Calculated properties

orthorhombic Sr$_2$PbO$_3$ [Immm, No. 71]
functional: r2SCAN+rVV10
density: 6.96 g cm⁻³
energy above the convex hull of competing phases: 38 meV per atom
cohesive energy: 5.00 eV per atom